zinc-blende AlP (F-43m)
functional: GFN1-xTB (tight binding)
remark: without LO-TO splitting
highest zone-center phonon: 369 cm⁻¹
experimental value: zone-centre TO phonon 54.5 meV (zincblende)

CoWP (Pnma, #62)
functional: DFT-PBE
lattice constant a: 5.789 Å
lattice constant b: 3.754 Å
lattice constant c: 6.743 Å
density: 12.41 g/cm³
mean distance to the nearest neighbour: 2.252 Å
shortest distance from W to its first shell of neighbours: 2.383 Å

Cd6HgTe7 (R3m, #160)
functional: RPBE
volume: 38.1 Å³ per atom

ordered LiTa0.5Nb0.5O3 (C2/c, #15)
functional: vdW-DF
remark: doubtful
electron effective mass: 3.16 electron masses